According to r²SCAN, GaIn$_3$Ba [Cmcm, orthorhombic] has an unscreened intraband plasma energy of 4.03 eV, a lowest unscreened intraband plasma energy over electric-field directions of 2.72 eV, an energy of the lowest-lying plasmon of 10.91 eV, an absorptance averaged over the solar spectrum in the opaque limit of 38 %, a visible light transmittance of a 10 nm film of 15 % and a spectral extent of optical hyperbolicity of 0.12 eV.
At the r²SCAN level, Ca2YCu2Al7 [R-3m] shows an unscreened intraband plasma energy of 4.19 eV, a lowest unscreened intraband plasma energy over electric-field directions of 3.34 eV, an energy of the lowest-lying plasmon of 14.01 eV, a localized surface plasmon resonance quality factor −ε$_1$/ε$_2$ at 633 nm of 0.07, an absorptance averaged over the solar spectrum in the opaque limit of 37 % and a visible light transmittance of a 10 nm film of 18 %.
At the r²SCAN level, Ag$_2$MgSr$_5$ [I4/mcm, tetragonal] shows an unscreened intraband plasma energy of 2.72 eV, a lowest unscreened intraband plasma energy over electric-field directions of 2.34 eV, an energy of the lowest-lying plasmon of 4.51 eV, a transparency bandwidth above the plasmon resonance of 0.00 eV, a localized surface plasmon resonance quality factor −ε$_1$/ε$_2$ at 633 nm of 1.5 and an absorptance averaged over the solar spectrum in the opaque limit of 29 %.
At the r²SCAN level, Pt$_3$PdY$_2$Ge$_4$ [P$\bar{4}$m2, tetragonal] shows an unscreened intraband plasma energy of 4.71 eV, a lowest unscreened intraband plasma energy over electric-field directions of 3.32 eV, an energy of the lowest-lying plasmon of 15.77 eV, a localized surface plasmon resonance quality factor −ε$_1$/ε$_2$ at 633 nm of 0.36, an absorptance averaged over the solar spectrum in the opaque limit of 42 % and a visible light transmittance of a 10 nm film of 40 %.
According to r²SCAN, ZnAu$_5$Cu$_4$ [P4/mmm, tetragonal] has an unscreened intraband plasma energy of 8.33 eV, a lowest unscreened intraband plasma energy over electric-field directions of 7.94 eV, a localized surface plasmon resonance quality factor −ε$_1$/ε$_2$ at 633 nm of 2.4, an absorptance averaged over the solar spectrum in the opaque limit of 18 %, a visible light transmittance of a 10 nm film of 47 % and a spectral extent of optical hyperbolicity of 0.00 eV.
At the r²SCAN level, TaHf$_3$B$_4$ [Pm, monoclinic] shows an unscreened intraband plasma energy of 4.66 eV, a lowest unscreened intraband plasma energy over electric-field directions of 3.48 eV, an energy of the lowest-lying plasmon of 21.18 eV, an absorptance averaged over the solar spectrum in the opaque limit of 50 %, a visible light transmittance of a 10 nm film of 26 % and a spectral extent of optical hyperbolicity of 0.00 eV.
According to r²SCAN, NbPS [Immm, orthorhombic] has an unscreened intraband plasma energy of 2.75 eV, a lowest unscreened intraband plasma energy over electric-field directions of 1.74 eV, an energy of the lowest-lying plasmon of 21.23 eV, an absorptance averaged over the solar spectrum in the opaque limit of 55 %, a visible light transmittance of a 10 nm film of 29 % and a spectral extent of optical hyperbolicity of 0.16 eV.
According to r²SCAN, InRuNi$_2$B [P4/mmm, tetragonal] has an unscreened intraband plasma energy of 2.41 eV, a lowest unscreened intraband plasma energy over electric-field directions of 2.27 eV, an energy of the lowest-lying plasmon of 15.31 eV, a localized surface plasmon resonance quality factor −ε$_1$/ε$_2$ at 633 nm of 0.16, an absorptance averaged over the solar spectrum in the opaque limit of 46 % and a visible light transmittance of a 10 nm film of 27 %.